PBE0-D3(BJ)/SMD//B3LYP-D4 with no outer waters gives the solution-phase equilibrium C₂O₄²⁻ + [Ge(H₂O)₄]²⁺ ⇌ [Ge(C₂O₄)(H₂O)]⁰ + 3 H₂O (solvent: water) (ligand, in any protonation state: oxalate) (remark: the same calculation in ωB97M-V/SMD missed its lab check; the method's mean absolute error on like measurements is 10.0 log units) a log10 of the binding constant at 25 °C of 28.0. HSE06 gives a near-interface O vacancy plus H at the 4H-SiC(0001)/Al₂O₃ interface (0.8 Å into the amorphous Al2O3 from interface 1, the Si face, (0001), of 4H-SiC against Al2O3) (remark: one site in one model) a net spin moment (charge state -1) of 0.00 μB, a length of the H atom's shortest bond, to Si (charge state -1) of 1.491 Å and an intrinsic atomic orbital (IAO) charge of the H atom (charge state -1) of -0.13 e. optB86b-vdW on r2SCAN geometries predicts that Bi migration by the vacancy mechanism in MoP (P-6m2) (on P's site, paired with a vacancy of P) (remark: the same calculation in r2SCAN missed its lab check) has an activation energy of diffusion at a fixed vacancy concentration of 2.35 eV. RPBE//rev-vdW-DF2 gives CH₃Cl on Al/Cu-terminated η2-CuAl(001) (axis setting b < c < a) (remark: the same calculation in rev-vdW-DF2 missed its lab check) an adsorption energy (negative if bound) of 0.01 eV and a formation energy (against CH4(g), HCl(g) and H2(g)) of 0.95 eV. transition-state theory with Eckart tunneling on ωB97M-V//ωB97X-D3(BJ) predicts that the homogeneous gas reaction Al(C₂H₅)₃ + CF₃ → Al(CH₃CH)(C₂H₅)₂ + CHF₃ (abstraction route) has a log10 of the rate constant in cm³ molecule⁻¹ s⁻¹ (100 °C, high-pressure limit) of -16.1, a log10 of the rate constant in cm³ molecule⁻¹ s⁻¹ (200 °C, high-pressure limit) of -15.7, a log10 of the rate constant in cm³ molecule⁻¹ s⁻¹ (300 °C, high-pressure limit) of -15.5 and a log10 of the rate constant in cm³ molecule⁻¹ s⁻¹ (400 °C, high-pressure limit) of -15.2. ωB97M-V/SMD//B3LYP-D4 gives the aqueous cleavage of the Si-P bond of SiH2(OH)-PH2 (a cluster model of phosphorus-doped silicon) by acid hydrolysis with H3O⁺ (3 further explicit waters, etchant at 1 mol/L, direct path with no adduct) (remark: this method missed its lab check; probably too high, as the hydronium must stay beside the bond) a gas-phase electronic part of the Gibbs energy barrier at 25 °C of 3.4 kJ/mol, a continuum solvation part of the Gibbs energy barrier at 25 °C of 23.9 kJ/mol, a zero-point part of the Gibbs energy barrier at 25 °C of 0.4 kJ/mol, a thermal enthalpy part of the Gibbs energy barrier at 25 °C of -3.0 kJ/mol and an entropic (-TΔS) part of the Gibbs energy barrier at 25 °C of 55.9 kJ/mol. ωB97M-V/C-PCM//B3LYP-D4 predicts that the cleavage of the Si–Ge bond by aqueous HF₂⁻ in the SiF₃-Ge(GeH₃)₃ cluster model of SiGe (3 further explicit waters, etchant at 1 mol/L, associative path) (remark: this method missed its lab check; rough, as its top isn't a saddle; ωB97M-V's barriers for Ge and SiGe are far above those from measured etch rates) has a Gibbs energy barrier at 25 °C (largest rise from the reactants or any minimum reached first) of 41.1 kJ/mol and a log10 of the Eyring rate per bond in s⁻¹ (25 °C, 1 mol/L of etchant) of 5.6. r²SCAN gives an O atom (bonded to 3 In and 1 Zn; 3.41 Å from the defect) at interstitial H (charge +1; as a hydroxyl; nearest metals In at 2.5 Å, Ga at 2.6 Å, Zn at 2.6 Å, In at 2.6 Å and In at 2.7 Å) in non-crystalline In–Ga–Zn oxide with [In]:[Ga]:[Zn] = 3:1:1 (remark: not checked against measurements; a learned potential made the glass; without the cell's charged background, about 0.2 eV higher per unit of positive charge; with the core hole its sign may differ) an initial-state O 1s binding-energy shift (relative to its element's mean in the defect-free film) of 0.12 eV and an initial-state O 1s binding-energy shift (relative to the same atom without the defect) of 0.07 eV. HSE06 predicts that an O vacancy with added Cl near the interface of SiO₂ on the polar faces of GaN (0.7 Å into the amorphous SiO2 from interface 1, the Ga face, (0001), of GaN against SiO2) (remark: one site in one model; not checked against measurements) has a binding energy (positive if bound) relative to a free Cl atom (charge +1 before and after) of 4.50 eV, a binding energy (positive if bound) relative to a free Cl atom (charge 0 before and after) of 2.95 eV, a binding energy (positive if bound) relative to a free Cl atom (Fermi level at the VBM of GaN) of 2.48 eV and a binding energy (positive if bound) relative to a free Cl atom (Fermi level at mid-gap of GaN) of 4.08 eV. RPBE//rev-vdW-DF2 gives the reaction Co(tmeda)Cl2* → CoCl2* + tmeda* on Co/Si-terminated CoSi(100) precovered with 5.1 CH3 per nm² (1.56 nm² cell, tmeda: tetramethylethylenediamine) (remark: no saddle was found on the path; the top lies below the separated reactants or products) an energy of the proposed path's top relative to the gas-phase reactant of 0.34 eV. HSE06 gives a rhodium interstitial defect in GaN (gallium(III) nitride) (charge +1, spin 1, about C3v symmetry, nucleus: Rh with 6 N at 2.22 to 2.43 Å and 6 Ga at 2.29 to 2.61 Å, part of the defect and with the most spin) (remark: transition-metal guests' couplings missed their lab check; the orbital term is left out, and may be large) an isotropic ¹⁰³Rh hyperfine coupling a of 57.7 MHz and an axial ¹⁰³Rh hyperfine coupling b (A∥ = a + 2b) of 2.17 MHz. PBEsol on HSE06 geometries gives a defect pair of a lanthanum-for-zirconium substitution and a hydrogen interstitial defect in ordered Hf₀.₅Zr₀.₅O₂ (Pc) (polar orthorhombic phase, Hf and Zr in alternate (001) planes, charge +1, spin 1/2, about C1 symmetry) (remark: a lower, rearranged state exists) a net spin on all the H atoms of 0.00 electrons, a net spin on all the Hf atoms of 0.00 electrons, a net spin on all the La atoms of 0.04 electrons, a net spin on all the O atoms of 0.98 electrons and a net spin on all the Zr atoms of -0.01 electrons. r²SCAN gives an O atom (bonded to 1 Ga and 2 Zn; 3.65 Å from the defect) at an O vacancy holding one H (charge +1; as H on metal; the missing O was bonded to 1 In, 1 Ga and 1 Zn; nearest metals Ga at 1.8 Å, Zn at 2.3 Å, In at 2.6 Å, Ga at 3.2 Å and Zn at 3.3 Å) in non-crystalline In–Ga–Zn oxide with [In]:[Ga]:[Zn] = 1:2:1 (remark: such values missed their lab check; a learned potential made the glass) a quadrupole coupling C_Q of ¹⁷O of 5.16 MHz and a field-gradient asymmetry η of 0.17. HSE06 predicts that a defect pair of a magnesium-for-boron substitution and the nitrogen vacancy in c-boron nitride (charge -1, spin 1/2, about Cs symmetry, nucleus: B with 3 N at 1.54 to 1.55 Å, with the most spin) has a quadrupole coupling eQVzz/h of ¹¹B of -1.02 MHz, a field-gradient asymmetry η of 0.09, a net spin on the atom (in its Voronoi cell) of 0.524 electrons, a net s spin on the atom (in its PAW sphere) of 0.059 electrons and a net p spin on the atom (in its PAW sphere) of 0.297 electrons. r2SCAN ΔSCF gives an Al atom (bonded to 6 O at 1.76 to 2.17 Å; bonded to the added O; 3.6 Å into the amorphous Al2O3 from the electrode's outer plane) at interstitial O (1.4 Å outside the electrode's outer plane) in a stack of metal-insulator-metal stack (amorphous Al₂O₃, W(110) electrodes, O excess of 6.2 atoms/nm²) (remark: atoms' shifts narrowly missed their lab check; one small model of the interface; the stack has a lower, rebuilt form; the shift's zero is unsure by a few tenths of an eV; the frozen core made Al's shifts 12% off in test molecules) a core-level Al 2p binding-energy shift (relative to the mean line 3 to 5.5 Å from the metal in the amorphous Al2O3 without the defect) of -0.24 eV. rev-vdW-DF2 predicts that adsorbed SiFI on Si-terminated Mo₅Si₃(110) has a shortest bond from adsorbate Si to surface Mo of 2.50 Å, a F-Si bond length within the adsorbate of 1.62 Å and a Si-I bond length within the adsorbate of 2.51 Å.